Calculations on BH3* dissociation to BH2* + H* on B/Ir(211) with 3.7 B atoms/nm² (slab area 1.09 × 10⁻¹⁴ cm² per cell) with rev-vdW-DF2 (remark: this method missed its lab check on clean surfaces' barriers; a bond is so stretched that an adsorbate may be little more than its pieces; an adsorbed state may be short-lived; no saddle was found on the path; the top lies below the separated reactants or products) yield an energy of the highest point on the proposed path relative to the adsorbed reactant of 0.10 eV.

With optB88-vdW//rev-vdW-DF2, we obtain for the reaction O3* → O2* + O* on Rh(211) precovered with 2.8 CH2CHCH2 per nm² (1.07 nm² cell) (remark: the same calculation in rev-vdW-DF2 missed its lab check on clean surfaces' barriers; an adsorbed state may be short-lived; it may split as it lands; the layer rearranges into a higher form than its reference, and a lower one may exist; no saddle, as the path falls straight to the products; the top lies below the separated reactants or products) an energy of the highest point on the proposed path relative to the adsorbed reactant of -0.05 eV.

With RPBE//rev-vdW-DF2, we obtain for Al(CH3)3(ads) → Al(CH3)2(ads) + CH3(ads) on O-covered Ru(0001), initial O coverage 9.8 atoms nm⁻² (slab area 1.02 × 10⁻¹⁴ cm² per cell) (remark: an adsorbed state may be short-lived; no saddle, as the path falls straight to the products; the reactant is unbound in this method, so this means little; the top lies below the separated reactants or products) an energy of the highest point on the proposed path relative to the adsorbed reactant of -0.48 eV.